MACE-MPA-0 (machine-learned potential) run on FePd6Cu2 (Fmmm) finished: polycrystalline shear modulus in the Voigt-Reuss-Hill approximation = 55.57 GPa, VRH Young's modulus = 148.9 GPa, polycrystalline Poisson's ratio ν (Hill average) = 0.340, longitudinal wave velocity of the polycrystalline aggregate = 4.665 km/s, speed of sound (shear waves, polycrystal) = 2.297 km/s, Debye temperature ΘD from the average sound velocity = 315.7 K
AM05 run on Sr2TaNbO6 (P4/mmm), neutral O vacancy defect (next to 1 Nb and 1 Ta), 30-site supercell finished: density of states within about 0.4 eV of the Fermi energy = 0.249 states/eV per atom